DFT results

formula & space group & system & method & remark & result \\
\hline
an antiparallel bilayer of ZrSe2 in AbC AcB stacking & - & at +2% biaxial strain, sites lettered from the bottom, anions in capitals & DFT-LDA & not checked against measurements & valence band maximum relative to the vacuum above -5.748 eV; conduction band minimum relative to the vacuum above -5.354 eV \\
Si3N4 glass & - & reaction Si-N + HF → Si-F + H-N of one molecule with one Si-N bond, at one 1.66 Å bond picked for a low product, with the attacked Si bonded to 4 N, and the leaving N to 2 Si at an angle of 113° to the bond, before the molecule comes & r²SCAN+rVV10 & a learned potential made the glass & Bader charge of the attacked Si 3.06 e; Bader charge of the leaving N -2.21 e \\
alpha-quartz SiO2 & P3221 & hydrogen interstitial defect complexed with hafnium at the silicon position, charge -1, C1 symmetry, local vibrational mode: the 2nd highest of 4 & HSE06 at r²SCAN's lattice & - & harmonic wavenumber (72-site cell, one k-point) 1407 cm-1 \\
SiO2/strained-Si0.75Ge0.25(110) (in-plane lattice constant of Si) & - & interstitial H (charge +1; 3.0 Å into the amorphous SiO2 from the interface; nearest its centre are H at 0.0 Å, O at 1.0 Å and O at 1.8 Å) in a stack & PBEsol on HSE06 geometries & atoms' shifts narrowly missed their lab check; one small model of the interface & initial-state O 1s binding-energy shift caused by the defect (one atom 2.8 Å from the defect's centre, the higher in value of 2 sorts there) 1.01 eV; initial-state Si 2p binding-energy shift caused by the defect (one atom 2.8 Å from the defect's centre) 0.69 eV; initial-state O 1s binding-energy shift caused by the defect (one atom 2.9 Å from the defect's centre) 0.54 eV; initial-state Si 2p binding-energy shift caused by the defect (one atom 2.9 Å from the defect's centre) 0.73 eV; initial-state O 1s binding-energy shift caused by the defect (one atom 3.1 Å from the defect's centre) 0.61 eV; initial-state O 1s binding-energy shift caused by the defect (one atom 3.2 Å from the defect's centre) 0.82 eV \\
a-InGaZnO4 model prepared by cooling at 3 K/ps & - & O atom (bonded to 2 In, 1 Ga and 1 Zn; 3.61 Å from the defect) at interstitial H (charge -1; as a hydroxyl; nearest metals Ga at 2.4 Å, Ga at 2.5 Å, Zn at 2.5 Å, Ga at 2.8 Å and In at 2.8 Å) & LAK on r²SCAN geometries & such values missed their lab check; a learned potential made the glass; the structure isn't a minimum in HSE06; metals trap two of the electrons, and in HSE06 such forms are almost never as stable as charge +1; includes a lasting rearrangement of the glass & quadrupole coupling C_Q of ¹⁷O -1.63 MHz \\
NiSi2 & Fm-3m & randomly placed interstitial N atoms, 2.9 per 100 lattice sites & DFT (PBEsol) & - & shortest distance from N to the nearest N 2.66 Å; shortest distance from N to the nearest Ni 1.84 Å; shortest distance from N to the nearest Si 1.69 Å; shortest distance from Ni to the nearest Ni 3.36 Å; shortest distance from Ni to the nearest Si 2.16 Å; shortest distance from Si to the nearest Si 2.37 Å \\
antipolar orthorhombic Pbca Hf0.5Zr0.5O2 & - & epitaxially strained to the (001) plane of the polar phase at -1% biaxial strain, in its own lowest-energy orientation, single Hf16Zr16O64 SQS & HSE06 on r²SCAN+rVV10 geometries & not checked against measurements & highest filled level relative to the polar Pca21 film's (aligned at the anions) -0.12 eV; lowest empty level relative to the polar Pca21 film's (aligned at the anions) -0.18 eV \\
dissociative attachment process e + RhF2 → F⁻ + RhF in the gas phase & - & - & B2GP-PLYP-D3(BJ)//ωB97X-D3(BJ) & not checked against measurements & thermochemical threshold energy at 0 K 1.01 eV \\
VN/o-ZrO2/VN stack in short circuit ((001)-oriented Pca2_1 film, N-terminated (111) electrodes) & - & single-domain slab with 8 cation planes, rock-salt-structured VN strained to match it, abrupt contacts, P = 0 for cubic fluorite & spin-polarized r²SCAN+rVV10 on geometries relaxed without spin & the same calculation in HSE06 missed its lab check; the electrode is strained by up to 5.0%; an electrode reconstructed & electron barrier (interface that the polarization points away from) 2.10 eV; electron barrier (interface that the polarization points toward) 2.61 eV; hole barrier (interface that the polarization points away from) 2.35 eV; hole barrier (interface that the polarization points toward) 1.84 eV \\
F atom transfer from adsorbed SiH2F to the Si-terminated NbSi2(10-12) surface, leaving SiH2* & - & - & r²SCAN+rVV10//rev-vdW-DF2 & the same calculation in rev-vdW-DF2 missed its lab check; the surface itself rearranges & activation barrier from the adsorbed reactant 0.41 eV \\
amorphous In-Ga-Zn-O (In:Ga:Zn = 10:1:1) & - & In atom (bonded to 5 O; 3.41 Å from the defect) at an O vacancy (charge 0; the missing O was bonded to 4 In; nearest metals In at 1.9 Å, In at 2.1 Å, In at 2.3 Å, In at 2.3 Å and In at 3.4 Å) & LAK on r²SCAN geometries & such values missed their lab check, which had only other elements; a learned potential made the glass; the sign means little, as η is near 1 & quadrupole coupling C_Q of ¹¹⁵In 165 MHz \\
SiN(C(CH3)(NCH3))(CH3) adsorbate on the Ru(0001) slab & - & - & rev-vdW-DF2 & this method missed its lab check & formation energy (against CH4(g), NH3(g), SiH4(g) and H2(g)) 1.47 eV \\
ZnO & P63mc & fluorine on the oxygen site at the (10-10) inversion domain boundary (IDB*), in the q = +1 charge state & r2SCAN meta-GGA & - & Bader charge of F (on the site nearest the fault plane) -0.81 e; distance from F to its nearest atom (on the site nearest the fault plane) 2.113 Å; Bader charge of F (far from the fault) -0.81 e; distance from F to its nearest atom (far from the fault) 2.159 Å \\
amorphous In-Ga-Zn-O (In:Ga:Zn = 5:1:3) & - & Zn atom (bonded to 4 O; 3.66 Å from the defect) at an O vacancy (charge 0; the missing O was bonded to 3 In and 1 Ga; nearest metals In at 2.0 Å, In at 2.1 Å, In at 2.3 Å, Ga at 2.6 Å and In at 3.5 Å) & HSE06 on r²SCAN geometries & such values missed their lab check; a learned potential made the glass; it may ionize in a larger cell & quadrupole coupling C_Q of ⁶⁷Zn -22.8 MHz \\
the gas-phase dissociative ionization e⁻ + Se(SiMe3)2 → Se(SiMe3) + SiMe3⁺ + 2 e⁻ & - & - & ωB97M-V//ωB97X-D3(BJ) & not checked against measurements & thermochemical threshold energy at 0 K 9.64 eV \\
amorphous In-Ga-Zn-O (In:Ga:Zn = 4:2:3) & - & In atom (neighbours O at 2.11, 2.13, 2.20, 2.33 and 2.34 Å; H at 1.81 Å; nearest metal Ga at 2.97 Å; 1.81 Å from the defect) at an O vacancy holding two H (charge 0; as two H on metals; the missing O was bonded to 3 In and 1 Zn; nearest metals Zn at 2.1 Å, In at 2.2 Å, In at 2.3 Å, In at 2.5 Å and Zn at 3.1 Å) & r2SCAN meta-GGA & not checked against measurements; a learned potential made the glass; with the core hole its sign may differ & initial-state In 1s binding-energy shift (relative to its element's mean in the defect-free film) 0.07 eV; initial-state In 1s binding-energy shift (relative to the same atom without the defect) 0.04 eV \\